Formula	System	Functional	Remark	ΔE‡_fwd relative to the local minimum adjoining the TS on the reactant side [eV]	Reverse activation energy relative to the adjacent product-side local minimum [eV]
reaction cyclo[C(C)CCHCHCH]* → cyclo[CCCHCHCH]* + C* on NiAl(110)	-	non-spin-polarized r²SCAN+rVV10//rev-vdW-DF2 in VASP	the same calculation in rev-vdW-DF2 missed its lab check; these minima needn't be the lowest	0.884	0.314
the reaction SiHCl2* → SiCl2* + H* on ZrSi2(021)	-	non-spin-polarized r²SCAN+rVV10//rev-vdW-DF2 in VASP	the same calculation in rev-vdW-DF2 missed its lab check; these minima needn't be the lowest	0.141	0.126
SiF2(CH3)2* → SiF2CH3* + CH3* on W(110)	-	non-spin-polarized r²SCAN+rVV10//rev-vdW-DF2 in VASP	the same calculation in rev-vdW-DF2 missed its lab check; these minima needn't be the lowest	0.501	1.124
reaction CH2NH2* → CH2NH* + H* on β-Mo2N(001)	-	non-spin-polarized r²SCAN+rVV10//rev-vdW-DF2 in VASP	the same calculation in rev-vdW-DF2 missed its lab check; these minima needn't be the lowest	1.119	0.986
reaction OH* → H* + O* on ε-TaN(10-11)	-	non-spin-polarized r²SCAN+rVV10//rev-vdW-DF2 in VASP	the same calculation in rev-vdW-DF2 missed its lab check; these minima needn't be the lowest	0.738	0.830
the reaction Al(CH3)ClI* → AlClI* + CH3* on Al3Sc(111)	-	non-spin-polarized r²SCAN+rVV10//rev-vdW-DF2	the same calculation in rev-vdW-DF2 missed its lab check; these minima needn't be the lowest	0.726	0.582
the reaction CH2CHCH* → CHCHCH* + H* on Mo(110)	-	non-spin-polarized r²SCAN+rVV10//rev-vdW-DF2	the same calculation in rev-vdW-DF2 missed its lab check; these minima needn't be the lowest	0.350	0.730
the reaction CO* → C* + O* on IrSi(011)	-	non-spin-polarized r²SCAN+rVV10//rev-vdW-DF2 in VASP	the same calculation in rev-vdW-DF2 missed its lab check; these minima needn't be the lowest	2.046	0.308
reaction AlH2(Me-amd)* → AlH(Me-amd)* + H* on IrAl(110)	Me-amd: N,N'-dimethylacetamidinate	non-spin-polarized r²SCAN+rVV10//rev-vdW-DF2 in VASP	the same calculation in rev-vdW-DF2 missed its lab check; these minima needn't be the lowest	0.173	0.018
CHNH2* dissociation into NH2* and CH* on the Al3Ta(110) surface	-	non-spin-polarized r²SCAN+rVV10//rev-vdW-DF2 in VASP	the same calculation in rev-vdW-DF2 missed its lab check; these minima needn't be the lowest	0.730	1.789
CH3CH2CH2C* → CH3CH2CHC* + H* on Rh(211)	-	non-spin-polarized r²SCAN+rVV10//rev-vdW-DF2 in VASP	the same calculation in rev-vdW-DF2 missed its lab check; these minima needn't be the lowest	0.521	0.644
reaction CNH* → CN* + H* on C49-TiSi2(021)	-	non-spin-polarized r²SCAN+rVV10//rev-vdW-DF2	the same calculation in rev-vdW-DF2 missed its lab check; these minima needn't be the lowest	0.064	0.711